First-principles data

[harmonic transition-state theory on r2SCAN+rVV10//rev-vdW-DF2] CH3CCHCCH2* dissociation to CH2CCHCCH2* + H* on the Al3Sc(111) surface exposing both Al and Sc (remark: the same calculation in rev-vdW-DF2 missed its lab check on barriers): base-10 logarithm of the forward reaction rate constant in s⁻¹ at 200 °C = 4.8, base-10 logarithm of the forward reaction rate constant in s⁻¹ at 300 °C = 6.2, base-10 logarithm of the forward reaction rate constant in s⁻¹ at 400 °C = 7.2, 300 °C reverse rate constant per site at unit coverages, log10(k/s⁻¹) = 7.3
[r2SCAN + SOC] Ba5Pb3 [I4/mcm], r2SCAN structure (remark: the structure isn't fully relaxed): specific Sharvin conductance, (001) plane = 0.0346 ×10¹⁵ S/m², specific Sharvin conductance, (100) plane = 0.0747 ×10¹⁵ S/m², specific Sharvin conductance, (110) plane = 0.0769 ×10¹⁵ S/m², specific Sharvin conductance, (101) plane = 0.0700 ×10¹⁵ S/m², specific Sharvin conductance, (111) plane = 0.0741 ×10¹⁵ S/m²
[r2SCAN-D4//ωB97X-D3(BJ)] gas-phase dissociative electron attachment e⁻ + HNsBu2 → CH3CH2CHNHCH(CH3)CH2CH3 + CH3⁻, parent molecule: di-sec-butylamine (remark: not checked against measurements): thermodynamic threshold energy at 0 K = 3.15 eV
[rev-vdW-DF2//r2SCAN+rVV10] AlF3 (amorphous), reaction Al(CH3)3* → Al vacancy + Al(CH3)3(g) at a top Al atom (originally bonded to 5 F), 1.39 nm² cell (remark: not checked against measurements; a state may be metastable; one site of one small amorphous model): E_des(etch product) = 1.79 eV
[binary-encounter-Bethe (BEB) theory on Hartree-Fock orbitals with an ωB97M-V threshold] gaseous ReBr5, name: rhenium pentabromide (remark: not checked against measurements; its ionization threshold is unsure; Hartree-Fock's electronic state may differ from DFT's): peak electron-impact total ionization cross section (TICS) = 23.6 Å², electron impact energy at maximum σ_ion = 64 eV
[hybrid DFT (HSE06)] wurtzite gallium nitride, missing nitrogen atom (VN), charge +2, spin 1/2, about C3v symmetry, nucleus: Ga with 4 N at 1.93 to 1.98 Å, 3.05 Å from the atom with the most spin, mean of 6 alike (remark: this charge is never the stable one; rough, as it's sensitive to the k-mesh; the isotropic part lacks core polarization): isotropic hf interaction constant a of ⁶⁹Ga = 20.3 MHz, axial hyperfine coupling constant b of ⁶⁹Ga (with A∥ = a + 2b) = 1.40 MHz
[hybrid DFT (HSE06)] silicon-I, platinum in an interstitial position (Pt(i)), charge +1, spin 1/2, about C2h symmetry, nucleus: Si with 4 Si at 2.32 to 2.58 Å and 1 Pt at 2.39 Å, with the most spin, mean of 2 alike (remark: probably depends on the cell's size; the isotropic part lacks core polarization): isotropic part of the ²⁹Si hyperfine tensor = -14.7 MHz, anisotropic HF interaction constant b for ²⁹Si (defined by A∥ = a + 2b) = -14.8 MHz
[RPBE ΔSCF on r2SCAN+rVV10 geometries] pristine ruthenium (0001) substrate, Cl atom (bonded to Si; one of 4 alike) of intact adsorbed Si2Cl6, coverage 0.99 per nm² (remark: its lab check passed, but had no case like this; at best metastable, as a reacted form is lower; a charge-transfer final state, so the main line may lie higher): BE(Cl 2p3/2) relative to the Fermi edge with single-line experimental calibration = 200.34 eV
[B2GP-PLYP-D3(BJ)//ωB97X-D3(BJ)] O atom loss from gaseous ZrOF to form ZrF (remark: not checked against measurements; a ground state's spin is unsure; spin-contaminated): bond cleavage energy at 0 K = 7.84 eV
[LDA on r2SCAN+rVV10 geometries] isolated slab with 12 metal-atom layers built from bulk ferroelectric Pca21 ZrO2 in the (001) orientation, polar axis c, with 2 H2O taken up on each face and 1 × (H⁺ taken off on the positive face and H⁺ added on the negative face) per 27 Å² cell (remark: not checked against measurements; rough, as the bare film leaves this phase): ΔE per cell for H2O uptake by the bare film (ΔE < 0 is favorable) = -7.471 eV
[hybrid DFT (HSE06)] beta-silicon nitride, zinc incorporated on the silicon sublattice (ZnSi), net spin 1 μB at charge -1 and 0 μB at charge -2 (remark: such values missed their lab check): PL band width W(0 K) for electron capture by the -1 state = 0.64 eV, full width at half maximum of the emission band at 0 K for hole capture at charge -2 = 0.53 eV
[B2GP-PLYP-D3(BJ)//ωB97X-D3(BJ)] gas-phase dissociative electron attachment e⁻ + BHMe2 → BMe2 + H⁻ (remark: not checked against measurements): thermodynamic threshold energy at 0 K = 3.83 eV
[HISS] O-vacancy defect near the interface of an amorphous Al2O3 film on amorphous In3GaZn2O8, 0.4 Å into the amorphous Al2O3 from interface 2, total charge +1, reaction: H in the O vacancy → the vacancy + H on a nearby anion (remark: one path at one site in one model; the products have a lower arrangement; not checked against measurements): activation energy of the reverse reaction = 0.52 eV, reaction energy, ΔE = 1.26 eV
[transition-state theory on r2SCAN+rVV10] lone Mo adatom on the Au-alloyed Cu(111) surface, with Au in 25% of top-layer sites (remark: not checked against measurements; the added element's arrangement is assumed): hop frequency per pathway in the easiest direction at 25 °C = 1.9e+09 s⁻¹, hop frequency per pathway in the easiest direction at 100 °C = 7.6e+09 s⁻¹, hop frequency per pathway in the easiest direction at 250 °C = 3.6e+10 s⁻¹, hop frequency per pathway in the easiest direction at 400 °C = 8.6e+10 s⁻¹
[DFT (r2SCAN)] interstitial O in amorphous In-Zn oxide (In:Zn = 1:3), at a site where it rests at charge 0 as a peroxide ion, with O bonded to Zn at 2.06 Å, Zn at 2.06 Å, In at 2.40 Å, and O bonded to Zn at 1.96 Å, Zn at 2.16 Å, Zn at 2.24 Å (remark: a learned potential made the glass; not checked against measurements, and a related check on crystals missed; the RPA puts such levels lower in energy; one site in one model; includes a lasting rearrangement of the glass): charge-state transition level (-2/0) under the CBM = 0.53 eV
[r2SCAN ΔSCF on r2SCAN+rVV10 geometries] pristine NiSi(010) in the Pnma setting with b as the smallest lattice parameter, C atom (bonded to O and 2 C, and to Si of the surface) of intact adsorbed acetone, coverage 0.89 per nm² (remark: its lab check passed, but had no case like this; the thin slab distorts; the surface is metastable, as it has a lower form): BE(C 1s) relative to the Fermi edge with single-line experimental calibration = 285.35 eV